GGA-PBEsol predicts that Fe8Si(110) (I4/mmm, tetragonal) (t_film = 10.3 Å) has a mean distance to the nearest neighbour of 2.427 Å, a distance between the film's outermost nuclei of 9.338 Å and a shortest distance between two atoms of 2.421 Å.